Simulation summary

crystal; space group; system; theory; result; lab value
CoLaC; No. 131; Gd dopant on a La site, 1/8 substitution; GGA-PBEsol; "cell length a 3.615 angstrom; lattice parameter c 7.556 angstrom; average bond length at the dopant site (4 nearest neighbors) 2.549 angstrom; change in average atomic volume -1.278 %"; -
ReWSe₄; No. 59; -; r2SCAN+D3(BJ); "cell length a 3.259 angstrom; lattice parameter b 13.09 angstrom; lattice parameter c 5.737 angstrom; crystal density 9.306 g/cm3; average nearest-neighbor distance 2.503 angstrom; mean interlayer spacing ⟨d⟩ 6.546 angstrom"; -
AuLaS₂; No. 58; N dopant on a S site, 1/16 substitution; r2SCAN meta-GGA; "cell length a 6.281 angstrom; lattice parameter b 7.300 angstrom; lattice parameter c 4.385 angstrom; mean shortest interatomic distance from the doping site 2.074 angstrom; change in average atomic volume -2.367 %"; -
AlInScN₃; No. 15; -; r2SCAN meta-GGA; "cell length a 5.454 angstrom; lattice parameter b 9.355 angstrom; lattice parameter c 5.397 angstrom; crystal density 5.842 g/cm3; average nearest-neighbor distance 2.124 angstrom; cell angle beta (conventional cell) 109.2 degrees"; -
delta-AuSn; P63/mmc; Mo substituting for Sn, 1 in 16; r2SCAN meta-GGA; "cell length a 4.338 angstrom; lattice parameter c 5.611 angstrom; change in average atomic volume -0.768 %"; -
Ta2Al3; Fdd2; -; r2SCAN meta-GGA; "cell length a 9.144 angstrom; lattice parameter b 13.20 angstrom; lattice parameter c 5.306 angstrom; crystal density 9.187 g/cm3; average nearest-neighbor distance 2.638 angstrom; minimum atomic pair distance r_min 2.595 angstrom"; -
RhFeNb₆; No. 200; Ag dopant on a Rh site, 1/4 substitution; r2SCAN meta-GGA; "cell length a 5.114 angstrom; average bond length at the dopant site (12 nearest neighbors) 2.903 angstrom; change in average atomic volume 0.618 %"; -
In₂Pt₅Rh; No. 55; Co dopant on a Rh site, 1/4 substitution; r2SCAN meta-GGA; "cell length a 5.662 angstrom; lattice parameter b 11.35 angstrom; lattice parameter c 3.979 angstrom; average bond length at the dopant site (12 nearest neighbors) 2.797 angstrom; change in average atomic volume -0.147 %"; -
GaMo₂C; No. 160; Si dopant on a C site, 1/7 substitution; r2SCAN meta-GGA; "cell length a 3.083 angstrom; lattice parameter c 19.79 angstrom; average bond length at the dopant site (6 nearest neighbors) 2.327 angstrom; change in average atomic volume 3.258 %"; -
InCuSe₂; No. 121; -; HSE06 hybrid DFT; "cell length a 5.826 angstrom; lattice parameter c 12.93 angstrom; crystal density 5.090 g/cm3; average nearest-neighbor distance 2.365 angstrom; average bond length from In to its 4 closest atoms 2.629 angstrom"; InCuSe2 (I-42d): density = 5.75 g/cm³
alpha-TeO₂; -; -; r2SCAN meta-GGA; "cell length a 4.844 angstrom; lattice parameter c 7.700 angstrom"; a = 4.8 Å (tetragonal)
AlCuTi; No. 187; -; r2SCAN meta-GGA; "cell length a 4.186 angstrom; lattice parameter c 2.895 angstrom; crystal density 5.230 g/cm3; average nearest-neighbor distance 2.550 angstrom; minimum atomic pair distance r_min 2.417 angstrom"; -
ordered Zr₀.₅Ti₀.₅Se₂; No. 10; Zn dopant on a Ti site, 1/4 substitution; r2SCAN+rVV10; "cell length a 6.024 angstrom; lattice parameter b 3.704 angstrom; lattice parameter c 6.349 angstrom; average bond length at the dopant site (6 nearest neighbors) 2.665 angstrom; change in average atomic volume -0.931 %"; -
GaBPAs; No. 160; with -1.2% equibiaxial strain parallel to (0001) in the ordered crystal's frame; GGA-PBEsol; "cell length a 3.560 angstrom; lattice parameter c 17.98 angstrom"; -
Pb₂MgS₂Se; No. 164; -; HSE06 hybrid DFT; "cell length a 4.068 angstrom; lattice parameter c 10.20 angstrom; crystal density 6.606 g/cm3; average nearest-neighbor distance 2.855 angstrom; minimum atomic pair distance r_min 2.716 angstrom"; -
delafossite AlAgO₂; No. 166; Ge dopant on an Ag site, doped with 14.3% germanium; r2SCAN meta-GGA; "cell length a 2.869 angstrom; lattice parameter c 18.48 angstrom; average bond length at the dopant site (2 nearest neighbors) 2.131 angstrom; change in average atomic volume -0.166 %"; -